First-principles data

With DFT (PBEsol), we obtain for the band of the bend of OH bonded to Si (mixed with the motion of the slab's own bonds; Si-O stretch of OH bonded to Si; the lower in wavenumber of 2 such; 2 modes per cell) at the reacting site before the step O-HfCl3* + O → O-HfOCl2* + Cl (earlier: HfCl4 binds at O-H and loses Cl as HCl) on (101)-oriented alpha-cristobalite SiO<sub>2</sub> with 4.9 Q3 Si-OH surface sites per nm² (1.6 nm² cell) (remark: not checked against measurements; less sure, as it couples to atoms that were held) an IR intensity per cell from the dynamic dipole normal to the surface of 72 km/mol.
Calculations on the band of the symmetric C-H stretch of CH3 bonded to Si (2 modes per cell) at the reacting site after the step SiMe3Cl → SiMe3* + Cl* on α-Al<sub>2</sub>O<sub>3</sub>(0001) surface without adsorbates (1.4 nm² cell) with DFT (PBEsol) (remark: not checked against measurements; other bonds also changed, which the equation doesn't show; the product may have lower forms) yield an IR intensity per cell from the dynamic dipole normal to the surface of 4.0 km/mol.